formula	case	functional	remark	isotropic ⁶³Cu HFCC [MHz]
ZnO	N_{O}-Cu_{Zn}, charge +3, spin 1/2, about Cs symmetry, nucleus: Cu with 2 O at 1.81 Å and 1 N at 1.88 Å, part of the defect, 1.88 Å from the atom with the most spin	HSE	transition-metal guests' couplings missed their lab check; may be spin-contaminated; much of the isotropic part may be the PAW potential's error; the orbital term is left out, and may be large	38.5